Computed values

| Formula | Space group | System | Method | Remark | Result |
|---|---|---|---|---|---|
| Ga3NAs2 | No. 156 | external pressure of 1.5 GPa | LDA | - | density of states within about 0.2 eV of the Fermi energy 0.093 states/eV per atom |
| Sc2WMo | P4mm | - | PET-OMat-S (machine-learned potential) | - | G_VRH 53.27 GPa; VRH Young's modulus 134.7 GPa; elastic constant C11 220.8 GPa; elastic constant C12 62.49 GPa; elastic constant C13 53.22 GPa; elastic constant C33 118.6 GPa |
| Pd2AgZn6 | No. 189 | - | HSE06 | doubtful: it includes the strain energy of another functional's geometry | E_form -0.31 eV atom⁻¹ |
| CsCl-type RhMg | No. 221 | - | SCAN | - | average vF 7.111 10⁵ m/s |
| SbSeCl | No. 160 | - | r2SCAN+D3(BJ) | - | V/N 28.3 A^3/atom |
| Sr2AlAsO6 | Fm-3m | - | HSE06 | - | ΘD (elastic) 712.7 K |
| ordered Cd0.4Hg0.4Zn0.2Se | No. 8 | (001) biaxial strain, ε = +0.75% | LDA | - | V/N 26.8 A^3/atom |
| WVS3Se | P3m1 | - | r2SCAN+D3(BJ) | - | wavenumber of the lowest-lying optical phonon at the Brillouin zone centre (negative if imaginary) 30.68 cm⁻¹ |